{"compound": "NiCoFe₂", "space_group": "F4̄3m", "method": "r²SCAN", "density ρ [g/cm3]": 8.40, "formation energy ΔE_cp relative to the most competing phases [meV per atom]": 176, "cohesive energy [eV/atom]": 4.66, "N(E_F) [per eV per atom]": 1.40}
{"compound": "Cu₂SbTeSe₂(121) surface", "space_group": "Imm2", "method": "r²SCAN", "γ_surf [J m-2]": 0.15}
{"compound": "Sn₂O", "space_group": "R3̄m", "method": "r²SCAN", "density ρ [g/cm3]": 4.41, "formation energy ΔE_cp relative to the most competing phases [meV per atom]": 390, "cohesive energy [eV/atom]": 3.67, "N(E_F) [per eV per atom]": 0.07}
{"compound": "Al₄Co₂O₉", "space_group": "P3̄c1", "method": "evGW0", "computed band gap E_g [eV]": 4.03}